Relaxed structures from a DFT study of Zr at the coincidence interface of Ru(0001) with Al-terminated α-Al2O3(0001)

They can include metastable forms and reference structures, such as a clean host or a free molecule. Learned potentials proposed many of the starting structures, and made any amorphous part.

A slab (Al32O48Ru83Zr), relaxed in r2SCAN with the first 28 atoms held:
164
Lattice="8.113 4.684 0 -8.113 4.684 0 0 0 35.43" pbc="T T F"
O 1.324 0.843 13.208
O 0.068 3.117 13.208
O 2.665 3.068 13.208
O -2.732 3.185 13.208
O 5.381 3.185 13.208
O -1.392 5.41 13.208
O 6.721 5.41 13.208
O -3.989 5.459 13.208
O 1.324 5.527 13.208
O 4.124 5.459 13.208
O 0.068 7.801 13.208
O 2.665 7.752 13.208
Al -1.352 2.343 13.822
Al -5.409 4.685 13.822
Al 2.704 4.685 13.822
Al -1.352 7.027 13.822
Ru 0.008 1.559 16.278
Ru 2.703 1.57 16.278
Ru -4.049 3.901 16.278
Ru -1.353 3.912 16.278
Ru 1.346 3.899 16.278
Ru 4.064 3.901 16.278
Ru 6.76 3.912 16.278
Ru -2.711 6.241 16.278
Ru 0.008 6.243 16.278
Ru 5.402 6.241 16.278
Ru 2.703 6.254 16.278
Ru 1.346 8.583 16.278
Al 0 0.001 6.501
Al -4.056 2.343 6.501
Al 4.057 2.343 6.501
Al 0 4.685 6.501
O 2.595 1.543 6.692
O 0.039 1.667 6.692
O 1.423 3.818 6.692
O -1.462 3.885 6.692
O 6.651 3.885 6.692
O -4.018 4.009 6.692
O 4.095 4.009 6.692
O -2.633 6.16 6.692
O 2.595 6.228 6.692
O 5.48 6.16 6.692
O 0.039 6.351 6.692
O 1.423 8.502 6.692
Al -1.352 2.343 7.596
Al -5.409 4.685 7.596
Al 2.704 4.685 7.595
Al -1.352 7.027 7.596
Al 1.352 2.343 7.853
Al -2.704 4.685 7.853
Al 5.409 4.685 7.853
Al 1.352 7.027 7.853
O -1.35 0.883 8.86
O -2.617 3.071 8.86
O -0.089 3.074 8.86
O -5.407 3.225 8.86
O 2.706 3.225 8.86
O -6.673 5.413 8.86
O -4.145 5.416 8.86
O 1.44 5.413 8.86
O 3.968 5.416 8.86
O -1.35 5.567 8.86
O -2.617 7.755 8.86
O -0.089 7.758 8.86
Al 0 0.001 9.742
Al -4.056 2.343 9.742
Al 4.057 2.343 9.742
Al 0 4.685 9.742
Al -1.352 2.343 10.195
Al -5.409 4.685 10.195
Al 2.704 4.685 10.195
Al -1.352 7.027 10.195
O 0.01 1.455 11.059
O 2.792 1.625 11.06
O -4.046 3.797 11.059
O 4.067 3.797 11.059
O 1.254 3.949 11.059
O -1.264 3.967 11.059
O 6.849 3.967 11.059
O 0.01 6.139 11.06
O -2.802 6.291 11.059
O 2.792 6.309 11.059
O 5.311 6.291 11.06
O 1.254 8.633 11.059
Al 1.352 2.343 12.045
Al -2.704 4.685 12.044
Al 5.409 4.684 12.045
Al 1.353 7.027 12.045
Al 0 0.001 12.316
Al -4.057 2.343 12.316
Al 4.057 2.343 12.316
Al 0 4.684 12.316
Ru 0.001 0.002 18.338
Ru -4.054 2.342 18.33
Ru -1.352 2.342 18.303
Ru 1.354 2.342 18.332
Ru 4.056 2.343 18.33
Ru -5.409 4.686 18.303
Ru -2.703 4.685 18.338
Ru 0.001 4.687 18.33
Ru 2.705 4.685 18.31
Ru 5.41 4.687 18.332
Ru -1.35 7.027 18.303
Ru 1.352 7.028 18.331
Ru -2.704 1.561 20.47
Ru 0.001 1.563 20.467
Ru 2.703 1.563 20.47
Ru -6.761 3.904 20.467
Ru -4.055 3.903 20.46
Ru -1.352 3.907 20.46
Ru 1.351 3.905 20.46
Ru 4.056 3.903 20.46
Ru 6.76 3.905 20.467
Ru -2.706 6.246 20.46
Ru 0.001 6.248 20.47
Ru 2.706 6.247 20.46
Ru 0 0.001 22.632
Ru -4.056 2.343 22.605
Ru -1.361 2.348 22.592
Ru 1.361 2.349 22.597
Ru 4.057 2.343 22.605
Ru -5.4 4.691 22.593
Ru -2.704 4.686 22.606
Ru 0 4.686 22.605
Ru 2.704 4.685 22.602
Ru 5.399 4.691 22.596
Ru -1.352 7.017 22.592
Ru 1.353 7.018 22.596
Ru 0.001 1.595 24.701
Ru -6.732 3.889 24.702
Ru -4.055 3.902 24.744
Ru -1.349 3.908 24.745
Ru 1.351 3.908 24.745
Ru 4.056 3.903 24.745
Ru 6.733 3.889 24.7
Ru -2.706 6.248 24.745
Ru 2.708 6.247 24.745
Ru -2.693 1.559 24.753
Ru 2.697 1.558 24.754
Ru 0.002 6.258 24.753
Ru -4.053 2.345 26.896
Ru 4.059 2.345 26.897
Ru -1.376 2.382 26.902
Ru 1.382 2.382 26.903
Ru -5.36 4.692 26.901
Ru -2.702 4.688 26.904
Ru 0.003 4.688 26.896
Ru 2.707 4.687 26.902
Ru 5.366 4.692 26.903
Ru -1.368 6.988 26.901
Ru 1.374 6.988 26.904
Zr 0.002 0.003 26.971
Ru -2.691 1.558 28.938
Ru 2.696 1.558 28.937
Ru -4.05 3.893 28.949
Ru -1.338 3.917 28.949
Ru 1.344 3.917 28.949
Ru 4.058 3.894 28.95
Ru -2.713 6.254 28.949
Ru 0.002 6.261 28.938
Ru 2.722 6.254 28.949
Ru 0.004 1.654 29.029
Ru -6.68 3.862 29.029
Ru 6.687 3.863 29.028
